DFT results

cubic perovskite strontium zirconate, (111) biaxial strain, ε = +2% by WC -> hole effective mass m_h* harmonically averaged over directions 1.281 m0, strain-induced change in total energy 9.877 meV atom⁻¹, average in-plane stress (tensile positive) 5.500 GPa
YScIn2N4 (R-3m) by r²SCAN -> hole effective mass m_h* harmonically averaged over directions 0.626 m0
cubic barium titanate by PW91 (remark: doubtful) -> hole effective mass m_h* harmonically averaged over directions 1.165 m0
ZnCdSSe (Pm), -1% uniaxial deformation along [010] by r²SCAN -> hole effective mass m_h* harmonically averaged over directions 0.320 m0, strain-induced change in total energy 0.557 meV atom⁻¹, σ_uniaxial (tensile > 0) -0.673 GPa
W2Mo2SSe7 (Pm), (001) biaxial strain, ε = +1.5% by r2SCAN+rVV10 -> hole effective mass m_h* harmonically averaged over directions 0.782 m0
SiSSe (P3m1) by LDA (VWN) -> hole effective mass m_h* harmonically averaged over directions 0.519 m0
Ca3ZnO4 (P4/mmm) by r2SCAN+rVV10 (remark: doubtful) -> hole effective mass m_h* harmonically averaged over directions 1.443 m0
Sn2Pt2S7Se (P3m1), (0001) biaxial strain, ε = -0.75% by PBE+D3(BJ) -> hole effective mass m_h* harmonically averaged over directions 1.563 m0, strain-induced change in total energy 1.277 meV atom⁻¹, average in-plane stress (tensile positive) -1.337 GPa
GaAl2As3 (Imm2), -3.6% uniaxial strain along [100] by mBJ -> hole effective mass m_h* harmonically averaged over directions 0.266 m0
ZnGeO3 (zinc metagermanate) (C2/c), +3.6% uniaxial deformation along [001] by PBE+D3(BJ) (remark: doubtful) -> hole effective mass m_h* harmonically averaged over directions 5.915 m0
ordered Ga0.5Al0.5Sb (Cm), [100], [010] shear strain component = +4.5% by vdW-DF-cx -> hole effective mass m_h* harmonically averaged over directions 0.068 m0
Li5TaO5 (C2/m) by r²SCAN (remark: doubtful) -> hole effective mass m_h* harmonically averaged over directions 1.802 m0
Pb2ZrTiO6 (P4mm), -1% biaxial strain in the (100) plane by rev-vdW-DF2 -> hole effective mass m_h* harmonically averaged over directions 0.536 m0, strain-induced change in total energy 1.815 meV atom⁻¹, average in-plane stress (tensile positive) -2.153 GPa
ordered Sn0.75Ge0.25Se (Pm), (001) biaxial strain, ε = -0.5% by optB88-vdW -> hole effective mass m_h* harmonically averaged over directions 0.313 m0, strain-induced change in total energy 0.384 meV atom⁻¹, average in-plane stress (tensile positive) -0.435 GPa
V2MoO8, nanosheet, uniaxially strained by +1% along a shortest lattice vector by DFT-LDA -> hole effective mass m_h* harmonically averaged over directions 5.843 m0
smithsonite (ZnCO3) (R-3c), at 15 GPa by optB88-vdW -> hole effective mass m_h* harmonically averaged over directions 1.631 m0
Al2PAs (R3m) by mBJ -> hole effective mass m_h* harmonically averaged over directions 0.345 m0
InGaAlP3 (P3m1) by GGA-PBEsol -> hole effective mass m_h* harmonically averaged over directions 0.252 m0
Ti2Pt2GeSi (R3m), +2% biaxial (11-20) strain at constant perpendicular cell length by PW91 -> hole effective mass m_h* harmonically averaged over directions 0.687 m0
InGaO3 (I4/mcm), at a pressure of 7.5 GPa by GGA-PBEsol -> hole effective mass m_h* harmonically averaged over directions 0.892 m0
GeHf2N4 (Pm) by GGA-PBEsol (remark: doubtful) -> hole effective mass m_h* harmonically averaged over directions 2.060 m0
Al5NP3As (Imm2) by r²SCAN (remark: doubtful) -> hole effective mass m_h* harmonically averaged over directions 0.375 m0
AlTaO4 (aluminum tantalate) (P-4m2) by GGA-PBEsol (remark: doubtful) -> hole effective mass m_h* harmonically averaged over directions 0.981 m0
ordered inverse spinel magnesium orthotitanate by GGA-PBE (remark: doubtful) -> hole effective mass m_h* harmonically averaged over directions 1.528 m0
Mg2ZnO3 (P-3m1), +1.6% uniaxial strain along [0001], other dimensions held by GGA-PBEsol -> hole effective mass m_h* harmonically averaged over directions 1.052 m0, strain-induced change in total energy 2.446 meV atom⁻¹, σ_uniaxial (tensile > 0) 5.134 GPa
Mg4SnSiO8 (F-43m) by vdW-DF-C09 (remark: doubtful) -> hole effective mass m_h* harmonically averaged over directions 3.663 m0
GaPO4 (gallium phosphate) (I-4), +3.6% uniaxial deformation along [110] by GGA-PBEsol (remark: doubtful) -> hole effective mass m_h* harmonically averaged over directions 4.885 m0
MgZnGe2O6 (R3) by mBJ -> hole effective mass m_h* harmonically averaged over directions 2.059 m0
Al2InGaO6 (R3), (0001) biaxial strain, ε = +2% by SCAN (remark: doubtful) -> hole effective mass m_h* harmonically averaged over directions 1.892 m0
Sc2AlN3 (Immm), (001) biaxial strain, ε = -0.5% by optB88-vdW -> hole effective mass m_h* harmonically averaged over directions 0.401 m0
CuMnO2 (P-1), (100) biaxial strain, ε = -1.2% by vdW-DF-cx (remark: doubtful) -> hole effective mass m_h* harmonically averaged over directions 2.111 m0
Mg3Y2P4 (P-43m), lattice fixed to that of Mg3Y2As4 by GGA-PBE -> hole effective mass m_h* harmonically averaged over directions 0.605 m0